First-principles data

single SnSe sheet adopting the SnS crystal structure, +2% strain in the ZZ direction, AC lattice constant fixed, relaxed from a polar geometry / r2SCAN+rVV10 (remark: not checked against measurements) / 2D membrane stress in the armchair (AC) direction (+ tensile, − compressive): 0.37 N/m / zigzag-direction 2D stress (positive in tension): 0.78 N/m